[transition-state theory on rev-vdW-DF2//r2SCAN+rVV10] amorphous HfO2 with 6.7 OH/nm², reaction O-H* + GaMe3 → O-GaMe2* + CH4 (GaMe3 = trimethylgallium) at a full inhibitor layer of butanethiol (bound by BuSH + OH* → C4H9S* + H2O; 3.3 per nm²), less one molecule per cell,, cell footprint 1.19 nm², gas pressure set to 10 Pa (remark: not checked against measurements; one patch of a glass that a learned potential made; with estimated vibrations): Arrhenius activation energy referenced to the adsorbed state at 250 °C = 0.86 eV, log10 of the first-order rate constant for reaction of the adsorbed species, in s⁻¹, at 250 °C = 4.8, base-10 logarithm of the reverse rate coefficient in s⁻¹ at 250 °C = 1.9, activation energy from the local Arrhenius slope for gaseous product desorption at 250 °C = 0.01 eV, log10 k_des (k_des in s⁻¹) for the gaseous product at 250 °C = 12.5, log10 of the reaction probability at 250 °C = -6.6